1. monoclinic Mn(SO4)(OH) [C2/c, #15]: r2SCAN+U volume 11 Å³ per atom
2. Mg2ZrAu [P-3m1]: r²SCAN volume 21 Å³ per atom
3. CuSn2Bi3 [P3]: r2SCAN+rVV10 volume 31 Å³ per atom
4. LiHgPb2 [P4/mmm]: r²SCAN volume 25 Å³ per atom